Simulation summary

PBEsol predicts that cubic rubidium sulfide (+1.6% biaxial strain in the (001) plane, other dimensions held) (remark: doubtful) has a direction-averaged hole mass mh (harmonic mean) of 2.559 m_0.
PBEsol predicts that trigonal BeZnS2 (space group P3m1, no. 156) (+2% uniaxial strain along [0001]) has a direction-averaged hole mass mh (harmonic mean) of 0.533 m_0, an E_strained − E_unstrained of 3.338 meV per atom and a uniaxial tensile stress (negative in compression) of 3.337 GPa.